Calculated properties

(-111)-oriented monoclinic HfO2 after surface hydroxylation (2.3 × 10¹⁴ terminal and 2.3 × 10¹⁴ bridging OH groups/cm²), N atom (bonded to 2 C and Si; one of 2 alike) of intact adsorbed SiH(NMe2)3, 0.76 nm⁻² coverage | r2SCAN on r2SCAN+rVV10 geometries | N Bader charge (ground state) -1.57 e | Bader charge on core-ionised N, counting the hole's positive charge -1.34 e | Bader electrons gained by the adsorbate upon core-hole creation (overestimates the charge transfer) 0.10 | max–min spread in initial-state N 1s chemical shifts among like atoms 0.16 eV
(0001) face of beta-Si3N4 bearing 6.0 NH2 and 6.0 NH species per square nanometre, surface N atom (bonded to 2 Si, and to Si of the adsorbate; 1.3 Å below the adsorbate-free surface's top heavy atom) beside the adsorbed product of the step N-H* + N-SiCl3* → (N)2SiCl2* + HCl (earlier: SiCl4 binds at N-H and loses Cl as HCl), 0.67 nm⁻² coverage | r2SCAN on r2SCAN+rVV10 geometries (remark: the product may have lower forms) | N Bader charge (ground state) -2.29 e | Bader charge on core-ionised N, counting the hole's positive charge -1.72 e
α-cristobalite SiO2 (101) with silanol number α_OH = 4.9 nm⁻² (single silanols), N atom (in a molecule with no bond to the surface; bonded to 2 C and Hf; one of 4 alike) of intact adsorbed Hf(NEtMe)4, 0.61 nm⁻² coverage | r2SCAN on r2SCAN+rVV10 geometries (remark: at best metastable, as a reacted form is lower) | N Bader charge (ground state) -1.31 e | Bader charge on core-ionised N, counting the hole's positive charge -1.21 e | Bader electrons gained by the adsorbate upon core-hole creation (overestimates the charge transfer) 0.05 | max–min spread in initial-state N 1s chemical shifts among like atoms 0.45 eV
clean Mo(110), N atom (bonded to 2 C and Si, and to Mo of the surface) of intact adsorbed SiMe3(NEt2), 0.89 nm⁻² coverage | r2SCAN on r2SCAN+rVV10 geometries | N Bader charge (ground state) -1.44 e | Bader charge on core-ionised N, counting the hole's positive charge -1.30 e | Bader electrons gained by the adsorbate upon core-hole creation (overestimates the charge transfer) 0.43
clean Ru(0001), N atom (bonded to H, and to 3 Ru of the surface) of intact adsorbed NH, 0.99 nm⁻² coverage | r2SCAN on r2SCAN+rVV10 geometries | N Bader charge (ground state) -1.10 e | Bader charge on core-ionised N, counting the hole's positive charge -1.15 e | Bader electrons gained by the adsorbate upon core-hole creation (overestimates the charge transfer) 0.85
amorphous Al2O3 with 7.2 OH groups/nm², N atom (bonded to 2 C and Al, and to Al of the surface) of intact adsorbed Al(NMe2)3, 0.90 nm⁻² coverage | r2SCAN on r2SCAN+rVV10 geometries (remark: one small patch, and a learned potential made the glass; the surface is metastable, as it has a lower form; at best metastable, as a reacted form is lower; a bond of the surface opens) | N Bader charge (ground state) -1.50 e | Bader charge on core-ionised N, counting the hole's positive charge -1.32 e | Bader electrons gained by the adsorbate upon core-hole creation (overestimates the charge transfer) 0.12
clean Co(0001), N atom (in C6H15NSi; bonded to 2 C and Si) of reacted SiH3(NiPr2) (split into C6H15NSi (on Co) and 2 × H (on Co)), 1.19 nm⁻² coverage | r2SCAN on r2SCAN+rVV10 geometries (remark: other products may be lower) | N Bader charge (ground state) -1.56 e
OsAl (space group Pm-3m), nitrogen interstitial defect, ground-state configuration, N adjacent to 2 Al and 4 Os | r2SCAN | net Bader charge of nitrogen -1.68 e | Bader atomic volume of nitrogen 9.2 Å3
gaseous (N,N'-diisopropylacetamidinato)copper dimer ([Cu(iPr-amd)]2), N atom (bonded to 2 C and Cu; one of 4 alike), gas phase, single molecule | r2SCAN on r2SCAN+rVV10 geometries | N Bader charge (ground state) -1.28 e | Bader charge on core-ionised N, counting the hole's positive charge -1.19 e
clean RuAl(110), N atom (bonded to 2 H and N, and to Ru of the surface; one of 2 alike) of intact adsorbed N2H4, 1.00 nm⁻² coverage | r2SCAN on r2SCAN+rVV10 geometries | N Bader charge (ground state) -0.80 e | Bader charge on core-ionised N, counting the hole's positive charge -1.02 e | Bader electrons gained by the adsorbate upon core-hole creation (overestimates the charge transfer) 0.69
bare W(110), N atom (in C5H15N2Si; bonded to 2 C and Si) of reacted SiMe2(NMe2)2 (split into C5H15N2Si (on W) and CH3 (on W)), coverage 0.88 per nm² | r2SCAN on r2SCAN+rVV10 geometries (remark: other products may be lower) | N Bader charge (ground state) -1.54 e | Bader charge on core-ionised N, counting the hole's positive charge -1.31 e | Bader electrons gained by the adsorbate upon core-hole creation (overestimates the charge transfer) 0.64
BN (space group F-43m), Si on B's site, charge -1 | r2SCAN | N Bader charge averaged over 3 atoms located 1.7 Å from the center of the defect -2.29 e | Bader effective charge of an individual N atom at a distance of 1.8 Å from the defect center -2.25 e | B Bader charge averaged over 2 atoms located 2.1 Å from the center of the defect 1.55 e | Bader effective charge of an individual B atom at a distance of 2.5 Å from the defect center 2.21 e | B Bader charge averaged over 6 atoms located 2.6 Å from the center of the defect 2.20 e | B Bader charge averaged over 2 atoms located 2.7 Å from the center of the defect 2.19 e
(2×1)-reconstructed Si(100) surface with each dimer atom capped by one Cl, N atom (bonded to 3 C; one of 2 alike) of intact adsorbed 1,3-dimethylimidazol-2-ylidene, 0.85 nm⁻² coverage | r2SCAN on r2SCAN+rVV10 geometries (remark: a bond of the surface opens; less sure, as electrons probably drifted into a level that the hole pulls down) | Bader charge on core-ionised N, counting the hole's positive charge -1.21 e | Bader electrons gained by the adsorbate upon core-hole creation (overestimates the charge transfer) 0.31
AlN, silicon incorporated on the aluminum sublattice, in the q = -1 charge state | r2SCAN | N Bader charge averaged over 3 atoms located 1.8 Å from the center of the defect -2.38 e | Al Bader charge averaged over 2 atoms located 2.5 Å from the center of the defect 2.38 e | Bader effective charge of an individual N atom at a distance of 2.5 Å from the defect center -2.30 e | Al Bader charge averaged over 2 atoms located 2.8 Å from the center of the defect 2.40 e | Al Bader charge averaged over 2 atoms located 3.1 Å from the center of the defect 2.40 e | Al Bader charge averaged over 2 atoms located 3.2 Å from the center of the defect 2.40 e
wurtzite GaN (space group P63mc), Cl on N's site, charge +2, atom: N with 4 Ga at 1.89 to 1.97 Å, 3.3 Å from the defect | r2SCAN | net Bader charge on N in the ground state -1.60 e | change in N Bader charge relative to the perfect crystal 0.01 e
an extra N atom in amorphous Ru50Ta50, in one cell, at the highest saddle of the easiest endless path, with nearby atoms Ta 2.01, Ru 2.02, Ta 2.03, Ta 2.31 Å away | r2SCAN (remark: a learned potential made the glass) | Bader effective charge of N -1.51 e | approx. partial volume V_N 6.3 Å3 | maximum host-atom displacement d_max (found for ruthenium) 0.82 Å
clean MgO(100), N atom (bonded to 2 C and Zr, and to Mg of the surface; one of 3 alike) of intact adsorbed ZrCp(NMe2)3, 0.71 nm⁻² coverage | r2SCAN on r2SCAN+rVV10 geometries (remark: a bond of the surface opens) | N Bader charge (ground state) -1.32 e | Bader charge on core-ionised N, counting the hole's positive charge -1.23 e | Bader electrons gained by the adsorbate upon core-hole creation (overestimates the charge transfer) 0.13 | max–min spread in initial-state N 1s chemical shifts among like atoms 0.24 eV
2H-MoS2, carbon-nitrogen pair (C_S–N_S), 2H polytype, at the measured lattice, charge -1, atom: N with 1 C at 1.58 Å and 3 Mo at 2.04 Å, part of the defect | r2SCAN | net Bader charge on N in the ground state -1.06 e
clean TiN(100), surface N atom (bonded to 5 Ti, and to Hf of the adsorbate; 0.1 Å above the adsorbate-free surface's top heavy atom) beside intact adsorbed Hf(NMe2)4, 0.86 nm⁻² coverage | r2SCAN on r2SCAN+rVV10 geometries | N Bader charge (ground state) -1.86 e | Bader charge on core-ionised N, counting the hole's positive charge -1.54 e
clean NiSi(010) (Pnma setting, b the shortest axis), N atom (bonded to 2 C and Si, and to Si of the surface) of intact adsorbed SiH3(NiPr2), 0.89 nm⁻² coverage | r2SCAN on r2SCAN+rVV10 geometries (remark: the thin slab distorts; the surface is metastable, as it has a lower form) | N Bader charge (ground state) -1.48 e | Bader charge on core-ionised N, counting the hole's positive charge -1.31 e | Bader electrons gained by the adsorbate upon core-hole creation (overestimates the charge transfer) 0.55
gaseous N,N'-diisopropyl-N'',N''-dimethylguanidine (Hguan), N atom (bonded to 3 C), gas phase, single molecule | r2SCAN on r2SCAN+rVV10 geometries | N Bader charge (ground state) -1.23 e | Bader charge on core-ionised N, counting the hole's positive charge -1.17 e
ZnO(10-10) (wurtzite, clean surface), N atom (in C4H12HfN2; bonded to 2 C and Hf, and to Zn of the surface; one of 2 alike) of the adsorbed product of the step Hf(NMe2)3* → Hf(NMe2)2* + NMe2* (earlier: Hf(NMe2)4 dissociates at its bond to NMe2), 0.75 nm⁻² coverage | r2SCAN on r2SCAN+rVV10 geometries (remark: the product may have lower forms) | N Bader charge (ground state) -1.27 e | Bader charge on core-ionised N, counting the hole's positive charge -1.20 e | Bader electrons gained by the adsorbate upon core-hole creation (overestimates the charge transfer) 0.33 | max–min spread in initial-state N 1s chemical shifts among like atoms 0.21 eV
amorphous HfO2 between TiN(001) electrodes with 5.2 more O per nm², N atom (bonded to 1 N at 1.34 Å and 3 Ti at 1.94 to 2.01 Å; 2.6 Å from the defect's centre; 0.3 Å into the electrode from the electrode's outer plane) at interstitial F (2.3 Å into the electrode from the electrode's outer plane) in a stack | r2SCAN (remark: one small model of the interface; the stack has a lower, rebuilt form; includes a wider rearrangement of the stack; atoms move off their sites; a lower structure may be missing) | N Bader charge (ground state) -0.94 e
2H-WS2 (space group P63/mmc), N on S's site next to N on S's site, 2H polytype, at the measured lattice, charge 0, atom: N with 3 W at 2.01 to 2.02 Å, part of the defect | r2SCAN | net Bader charge on N in the ground state -1.21 e
CuAl2 (space group I4/mcm), nitrogen interstitial defect, θ-phase supercell with 96 lattice sites | r2SCAN (remark: leaves out electrons at density maxima between the atoms) | net Bader charge of nitrogen -2.41 e
clean, distorted cubic TaN(100) surface, surface N atom (bonded to 5 Ta, and to Si of the adsorbate; 0.4 Å below the adsorbate-free surface's top heavy atom) beside reacted SiH4 (split into SiH2 (on N and Ta) and 2 × H (on Ta)), 0.65 nm⁻² coverage | r2SCAN on r2SCAN+rVV10 geometries (remark: the thin slab distorts; the surface is metastable, as it has a lower form; other products may be lower) | N Bader charge (ground state) -1.95 e | Bader charge on core-ionised N, counting the hole's positive charge -1.58 e
sinoite (Si2N2O), fluorine-hydrogen pair (F_O–H_i), in the q = -2 charge state | r2SCAN | Bader effective charge of an individual N atom at a distance of 3.3 Å from the defect center -2.31 e | Bader effective charge of an individual Si atom at a distance of 3.3 Å from the defect center 3.11 e | Bader effective charge of an individual N atom at a distance of 3.4 Å from the defect center -2.31 e | Bader effective charge of an individual O atom at a distance of 3.6 Å from the defect center -1.65 e | Bader effective charge of an individual N atom at a distance of 3.7 Å from the defect center -2.30 e | Bader effective charge of an individual O atom at a distance of 3.9 Å from the defect center -1.63 e
HfO2/SiO2 (both amorphous) between (001)-oriented TiN electrodes with O added at an areal density of 1.7 nm⁻², N atom (bonded to 6 Ti at 1.91 to 2.47 Å; 2.2 Å from the defect's centre; 1.8 Å into the electrode from the electrode's outer plane against the amorphous HfO2) at interstitial O (3.2 Å into the electrode from the electrode's outer plane against the amorphous HfO2) in a stack | r2SCAN (remark: one small model of the interface) | N Bader charge (ground state) -1.66 e
clean Ir(111), N atom (bonded to 2 C and Zr, and to Ir of the surface; one of 2 alike) of intact adsorbed Zr(NMe2)4, 0.98 nm⁻² coverage | r2SCAN on r2SCAN+rVV10 geometries | N Bader charge (ground state) -1.15 e | Bader charge on core-ionised N, counting the hole's positive charge -1.16 e | Bader electrons gained by the adsorbate upon core-hole creation (overestimates the charge transfer) 0.69